{"compound": "Langmuir–Hinshelwood step MoBr4* + H* → MoBr3* + HBr* on the (110) surface of Mo precovered with 10.7 H per nm²", "system": "1.12 nm² surface supercell", "method": "r2SCAN+rVV10//rev-vdW-DF2", "remark": "the same calculation in rev-vdW-DF2 missed its lab check on clean surfaces' barriers; it may split as it lands; the barrier may be too high, as the path starts above the reactants' lowest state; no saddle, and the path may rise further", "barrier along the proposed path, relative to the separately adsorbed reactants [eV]": 3.54}
{"compound": "the reaction NH3* + I* → NH2* + HI* on Al-terminated NiAl(100)", "method": "r2SCAN+rVV10//rev-vdW-DF2", "remark": "the same calculation in rev-vdW-DF2 missed its lab check; no saddle, and the path may rise further", "barrier along the proposed path, relative to the separately adsorbed reactants [eV]": 2.18}
{"compound": "Al(N(CH3)2)3 + RuF5 → Al(N(CH3)2)3F + RuF4 (all species adsorbed, RuAl(110), Al/Ru termination)", "method": "RPBE//rev-vdW-DF2", "remark": "the barrier may be far too high, as the top wasn't joined to the reactant; no saddle, as the path falls straight to the products; further bonds break past the saddle", "barrier along the proposed path, relative to the separately adsorbed reactants [eV]": 0.36}